{"compound": "Np3PtRb2O12", "space_group": "R-3m", "method": "r2SCAN+U", "sizes of spin moments (with spin-orbit coupling, Np) [μB]": 0.95, "net spin moment (with spin-orbit coupling) [μB per formula unit]": 0.95}
{"compound": "FeMg14Sb", "space_group": "P-6m2", "method": "r²SCAN", "sizes of spin moments (with spin-orbit coupling, Fe) [μB]": 3.13, "net spin moment (with spin-orbit coupling) [μB per formula unit]": 2.64}
{"compound": "Cr3Tl2Te6", "space_group": "C2/m", "method": "r2SCAN+rVV10", "sizes of spin moments (with spin-orbit coupling, Cr) [μB]": 3.15, "sizes of spin moments (with spin-orbit coupling, Te) [μB]": 0.16, "net spin moment (with spin-orbit coupling) [μB per formula unit]": 8.62}
{"compound": "CsPt4O8", "space_group": "R-3m", "method": "r²SCAN", "sizes of spin moments (with spin-orbit coupling, Pt) [μB]": 0.13, "net spin moment (with spin-orbit coupling) [μB per formula unit]": 0.98}
{"compound": "CrTl2RbBr6", "space_group": "R-3", "method": "r2SCAN+U+rVV10", "sizes of spin moments (with spin-orbit coupling, Cr) [μB]": 2.90, "net spin moment (with spin-orbit coupling) [μB per formula unit]": 3.00}
{"compound": "TaCoIr2", "space_group": "P4/mmm", "method": "r²SCAN", "sizes of spin moments (with spin-orbit coupling, Co) [μB]": 1.44}
{"compound": "NpCeBa2S6", "space_group": "P2_1/c", "method": "r2SCAN+rVV10", "sizes of spin moments (with spin-orbit coupling, Np) [μB]": 2.71, "net spin moment (with spin-orbit coupling) [μB per formula unit]": 2.86}
{"compound": "Fe2NaI2Br6", "space_group": "P-1", "method": "r2SCAN+U+rVV10", "sizes of spin moments (with spin-orbit coupling, Fe) [μB]": 3.84, "sizes of spin moments (with spin-orbit coupling, I) [μB]": 0.15}